Simulation summary

Task: estimate the r2SCAN+SOC result for a substitutional hafnium impurity at the scandium site (8-fold site) in Sc₅Ge₃ (P6₃/mcm) (1/20 substitution).
Answer: substitution energy E_sub 0.5 eV

Task: estimate the MACE-MPA-0 (machine-learned potential) result for Pt substituting for Cu (site 2 of 2) in Cu3PSe4 (Pmn21) (1 in 12).
Answer: substitution energy E_sub 0.6 eV

Task: estimate the optB88-vdW result for Nb₃V (Fm3̄m).
Answer: calculated energy band gap 0.0 eV

Task: estimate the DFT (r2SCAN) result for the (010) facet of Al₂PN (Cm) (d_slab = 5.2 Å).
Answer: valence band maximum below the vacuum level 5.7 eV

Task: estimate the DFT-PBEsol result for a neutral Y interstitial in Y5Sc3 (P4mm) (32-atom cell, Y-rich).
Answer: ΔE_f 1.6 eV

Q: What does PET-OMat-S (machine-learned potential) give for Ge₅Sb₃ (Pm3̄m)?
A: The polycrystalline shear modulus in the Voigt-Reuss-Hill approximation is 17.22 GPa, the Young's modulus (Voigt–Reuss–Hill average) is 45.72 GPa, the highest Γ-point phonon frequency of the simulation cell is 130.7 cm-1, the Poisson's ratio ν_H in the Hill approximation is 0.328, the polycrystalline P-wave velocity is 3.235 km s⁻¹ and the polycrystalline shear wave velocity is 1.637 km s⁻¹.

Task: estimate the r2SCAN+rVV10 result for MnPt5 (C2/m) (remark: not the ground state).
Answer: volume 15 A^3/atom

Q: What does DFT-PBEsol give for a substitutional gold impurity at the palladium site (next to 7 Mg, 6 Pd and 1 Sn) in Mg₅Pd₆Sn (P2/m) (1/12 substitution)?
A: The substitution energy E_sub is 0.3 eV.

Task: estimate the BLYP result for a substitutional aluminum impurity at the nickel site in MnNiSn (F4̄3m) (1/8 substitution).
Answer: DOS spin polarization near E_F 25.54 %, M_tot per cell 27.04 Bohr magnetons and maximum site-projected spin moment 3.340 Bohr magnetons

Q: What does DFT-PBEsol give for a (100) film of TiIrAu (about 13 Å thick (on the ordered crystal's own axes), with Pt for the outermost Au)?
A: The ⟨d_NN⟩ is 2.617 Å, the separation of the outermost nuclei along the surface normal is 11.38 Å and the nearest-neighbor distance between a substituted site and the rest of the film is 2.650 Å.

Task: estimate the hybrid DFT (HSE06) result for a neutral strontium vacancy defect in SrLa₂HfO₆ (R3) (40-atom supercell, elemental reference states) (remark: doubtful: it includes the strain energy of another functional's geometry).
Answer: ΔE_f 9.4 eV

Task: estimate the DFT-PBEsol result for the (101̄0) facet of Ga₂AlSb₃ (P6₃mc) (d_slab = 3.7 Å).
Answer: valence band maximum below the vacuum level 5.0 eV